Simulation summary

| crystal | system | functional | remark | result |
|---|---|---|---|---|
| aqueous oxidation of the Si-Si bond of SiH3-SiH3 (a cluster model of silicon) by H2O2 with NH3 | 3 extra waters included explicitly, relative to the preassociated etchant at 1 M, multistep oxidation path | DLPNO-CCSD(T)/CBS//B3LYP-D4 plus ωB97M-V/SMD solvation | this method missed its lab check | Gibbs energy barrier at 25 °C (largest rise from the reactants or any minimum reached first) 81.6 kJ/mol; log10 of the Eyring rate per bond in s⁻¹ (25 °C, 1 mol/L of preassociated etchant) -1.5 |
| the aqueous cleavage of the Si-N bond of Si(NH2)2(OH)-NHSiH3 (a cluster model of silicon nitride) by HF with HCl | 3 further explicit waters, etchant at 1 mol/L, its parts already together, associative path | ωB97M-V/SMD//B3LYP-D4 | this method missed its lab check; probably overstates the barrier, as another protonated group would leave first; ωB97M-V's Si-N barriers are far below those from measured etch rates | Gibbs energy barrier at 25 °C (largest rise from the reactants or any minimum reached first) 45.2 kJ/mol; log10 of the Eyring rate per bond in s⁻¹ (25 °C, 1 mol/L of preassociated etchant) 4.9 |
| breaking of the Ta-O bond in a cluster model of Ta2O5, TaO(OH)2-OTaO(OH)2, on reaction with HF in the aqueous phase | 3 additional explicit waters, etchant concentration 1 mol L⁻¹, via initial coordination of the entering ligand to the metal, not the lowest route located | ωB97M-V/SMD//B3LYP-D4 | this method missed its lab check; the metal has fewer neighbors than in many solids, so may react far more easily than its film; the metal may hold too few waters; ωB97M-V's barriers on metals are below measured ones; forms with a further bridge, which can be much lower, were left out | Gibbs energy barrier at 25 °C (largest rise from the reactants or any minimum reached first) 98.6 kJ/mol |
| aqueous cleavage of the Si-O bond of C6H18O3Si3 (SMILES C[Si]1(C)O[Si](C)(C)[O:2][Si:1](C)(C)O1, between its mapped atoms) by acid hydrolysis with H3O⁺ | 3 added explicit waters, c(etchant) = 1 mol/L, associative path instead of the lowest path located | ωB97M-V/SMD//B3LYP-D4 | this method missed its lab check; probably too high, as the hydronium must stay beside the bond | Gibbs energy barrier at 25 °C (largest rise from the reactants or any minimum reached first) 93.6 kJ/mol |
| peracetic acid oxidation of the Ge-H bond of the germanium model cluster GeH(GeH3)2-H in water | +3 explicit H2O, 1 M etchant, 1-step oxidation | LC-ωPBE-D3(BJ)/SMD//B3LYP-D4 | this method missed its lab check; B3LYP-D4 and ωB97M-V disagree, so the saddle may be misplaced; ωB97M-V's barriers for Ge and SiGe are far above those from measured etch rates | Gibbs energy barrier at 25 °C (largest rise from the reactants or any minimum reached first) 143.0 kJ/mol; log10 of the Eyring rate per bond in s⁻¹ (25 °C, 1 mol/L of etchant) -12.3 |
| the aqueous cleavage of the Zn-O bond of Zn(OH)(H2O)2-OZn(OH)(H2O)2 (a cluster model of an oxide of In, Ga, Zn or Sn, such as IGZO or ITO) by NH2OH (by its O) | 3 further explicit waters, etchant at 1 mol/L, a path on which the metal first binds the new group | r²SCAN-D4/SMD//B3LYP-D4 | this method missed its lab check; the metal has fewer neighbors than in many solids, so may react far more easily than its film; the metal may hold too few waters; ωB97M-V's barriers on metals are below measured ones; forms with a further bridge, which can be much lower, were left out | Gibbs energy barrier at 25 °C (largest rise from the reactants or any minimum reached first, even off the path) 37.5 kJ/mol; log10 of the Eyring rate per bond in s⁻¹ (25 °C, 1 mol/L of etchant) 6.2 |
| aqueous oxidation of the Si-C bond of Si(OH)3-CH2SiH3 (a cluster model of SiC or SiCO) by peracetic acid | multistep oxidation in 1 M etchant with 3 extra explicit solvent waters | r²SCAN-D4/SMD//B3LYP-D4 | this method missed its lab check | Gibbs energy barrier at 25 °C (largest rise from the reactants or any minimum reached first) 89.6 kJ/mol; log10 of the Eyring rate per bond in s⁻¹ (25 °C, 1 mol/L of etchant) -2.9 |
| the aqueous cleavage of the Si-O bond of Si(CH3)3-OSiH3 (a cluster model of a low-k organosilicate) by HF with H3PO4 | 3 further explicit waters, etchant at 1 mol/L, its parts already together, direct path with no adduct | ωB97M-V/C-PCM//B3LYP-D4 | this method missed its lab check | Gibbs energy barrier at 25 °C (largest rise from the reactants or any minimum reached first) 118.0 kJ/mol; log10 of the Eyring rate per bond in s⁻¹ (25 °C, 1 mol/L of preassociated etchant) -7.9 |
| aqueous cleavage of the Si-Si bond of SiH2-SiH2 in the ring SiH2(SiH2)3 (a cluster model of amorphous silicon) by F⁻ | 3 added explicit waters, c(etchant) = 1 mol/L, associative path instead of the lowest path located | DLPNO-CCSD(T)/CBS//B3LYP-D4 plus ωB97M-V/SMD solvation | this method missed its lab check | Gibbs energy barrier at 25 °C (largest rise from the reactants or any minimum reached first) 69.2 kJ/mol |
| aqueous cleavage of the Si-Si bond of Si(OH)3-SiH2CH3 (a cluster model of carbon-doped silicon) by OH⁻ | 3 added explicit waters, c(etchant) = 1 mol/L, associative path instead of the lowest path located | ωB97M-V/SMD//B3LYP-D4 | this method missed its lab check | Gibbs energy barrier at 25 °C (largest rise from the reactants or any minimum reached first) 47.4 kJ/mol |
| aqueous cleavage of the Si-O bond of Si(OH)2-O in the ring Si(OH)2O(SiH2O)4 (a cluster model of SiO2) by water (helped by H3PO4) | +3 explicit H2O, 1 M etchant, associative route, 2nd alternative to the lowest route found | PBE0-D3(BJ)/SMD//B3LYP-D4 | this method missed its lab check | Gibbs energy barrier at 25 °C (largest rise from the reactants or any minimum reached first) 89.8 kJ/mol |
| aqueous cleavage of the Si-O bond of SiF-O at a corner of the cube Si8O12, whose other corners bear H (a cluster model of SiO2) by water | microsolvated by 3 additional waters, in pure water, associative channel, not the lowest located | ωB97M-V/C-PCM//B3LYP-D4 | this method missed its lab check | Gibbs energy barrier at 25 °C (largest rise from the reactants or any minimum reached first) 70.5 kJ/mol |